Computed values

magnesium cadmium zinc oxide Mg$_{2}$CdZn$_{2}$O$_{5}$ (R3m), R3m-type order, 20% pairs of dissimilar atoms by DFT (PBE) → ΔE relative to the R3m ordered structure (40% unlike pairs) -2.445 meV atom⁻¹
WSTe (R3m), R3m-type order, 55% pairs of dissimilar atoms by r²SCAN+rVV10 (remark: doubtful: it includes the strain energy of another functional's geometry) → ΔE relative to the R3m ordered structure (40% unlike pairs) -25.11 meV atom⁻¹